First-principles data

TiC on a 2.5 nm/0.7 nm HfO₂/SiO₂ gate dielectric (3 O-plane N, 4 contact-plane Al) by Tsu-Esaki tunnelling with the PBEsol/HSE06 barrier and PBEsol band mass → log10 of the gate leakage J_leak -5.66 A/cm²
MoC/2.5 nm HfO₂/0.7 nm SiO₂ gate stack with a capping plane containing 2 Al by Tsu-Esaki tunnelling with the PBEsol/HSE06 barrier and PBEsol band mass → log10 of the gate leakage J_leak -1.58 A/cm²
TaC on a 2.5 nm/0.5 nm HfO₂/SiO₂ gate dielectric (3 O-plane N, 1 contact-plane Mo) by Tsu-Esaki tunnelling with the PBEsol/HSE06 barrier and PBEsol band mass → log10 of the gate leakage J_leak -4.64 A/cm²